Computed values

Crystal	Symmetry	Method	Remark	Bulk modulus B [GPa]
Ag₂PbZrS₂Se₂	C2	r²SCAN	-	24
MgTiCuPt	F4̄3m	GGA-PBEsol	-	144
LaCu₂BiO₂S₂	P4mm	GGA-PBEsol	-	94
ZrAuGa₂	P4/mmm	PET-MAD-S 1.6 (machine-learned potential)	-	100
VNiGa₂	P4/mmm	GGA-PBEsol	-	171
ordered In₀.₅Al₀.₅S	Cm	rVV10	-	25
Ta3Ti5	P4/mmm	GGA-PBEsol	doubtful: it relaxed to a cell whose proportions differ from the given one's by over 8%	141
ordered ScTlS₀.₅Se₁.₅	P3m1	PET-OMAD-S (machine-learned potential)	-	48